r²SCAN run on BaSrAu2In2 (space group P-3m1) finished: electric field gradient Vzz at Ba = -5.38 ×10²¹ V/m², EFG asymmetry parameter η at the Ba site = 0.00, magnitude of the Ba quadrupole coupling constant = 30.7 MHz, position of the highest-frequency peak in the barium NQR spectrum = 15.3 MHz, electric field gradient Vzz at In = 22.8 ×10²¹ V/m², EFG asymmetry parameter η at the In site = 0.00
r²SCAN run on PbZnTi2O6 (space group C2/c, #15) finished: electric field gradient Vzz at Ti = -2.23 ×10²¹ V/m², EFG asymmetry parameter η at the Ti site = 0.17, magnitude of the Ti quadrupole coupling constant = 13.3 MHz, position of the highest-frequency peak in the titanium NQR spectrum = 2.84 MHz
r²SCAN run on Hf2TiNi3 (space group Pmmn) finished: electric field gradient Vzz at Hf = 4.61 ×10²¹ V/m², EFG asymmetry parameter η at the Hf site = 0.03, magnitude of the Hf quadrupole coupling constant = 375 MHz, position of the highest-frequency peak in the hafnium NQR spectrum = 80.4 MHz, electric field gradient Vzz at Ti = 2.17 ×10²¹ V/m², EFG asymmetry parameter η at the Ti site = 0.58
r²SCAN run on Zr4InC2Bi (space group P-6m2, #187) finished: electric field gradient Vzz at Bi = -54.6 ×10²¹ V/m², EFG asymmetry parameter η at the Bi site = 0.00, magnitude of the Bi quadrupole coupling constant = 557 MHz, position of the highest-frequency peak in the bismuth NQR spectrum = 92.8 MHz
r²SCAN run on HfZr2Zn (space group P4/mmm, #123) finished: electric field gradient Vzz at Hf = 0.31 ×10²¹ V/m², EFG asymmetry parameter η at the Hf site = 0.00, magnitude of the Hf quadrupole coupling constant = 24.9 MHz, position of the highest-frequency peak in the hafnium NQR spectrum = 5.34 MHz, electric field gradient Vzz at Zr = -0.39 ×10²¹ V/m², EFG asymmetry parameter η at the Zr site = 0.00
r2SCAN+rVV10 run on Cs3RbHg2Cl8 (space group P-3m1, #164) finished: electric field gradient Vzz at Rb = -4.61 ×10²¹ V/m², EFG asymmetry parameter η at the Rb site = 0.00, magnitude of the Rb quadrupole coupling constant = 14.9 MHz, position of the highest-frequency peak in the rubidium NQR spectrum = 7.44 MHz
r²SCAN run on Ba2ZnIn3Sn4 (space group P-4m2, #115) finished: electric field gradient Vzz at Zn = -0.15 ×10²¹ V/m², EFG asymmetry parameter η at the Zn site = 0.00, magnitude of the Zn quadrupole coupling constant = 0.448 MHz, position of the highest-frequency peak in the zinc NQR spectrum = 0.134 MHz
r2SCAN+rVV10 run on Cs2Hg2CrBr4 (space group I4/mmm, #139) finished: electric field gradient Vzz at Cs = -0.37 ×10²¹ V/m², EFG asymmetry parameter η at the Cs site = 0.09, magnitude of the Cs quadrupole coupling constant = 0.030 MHz, position of the highest-frequency peak in the cesium NQR spectrum = 0.006 MHz, electric field gradient Vzz at Cr = -2.90 ×10²¹ V/m², EFG asymmetry parameter η at the Cr site = 0.00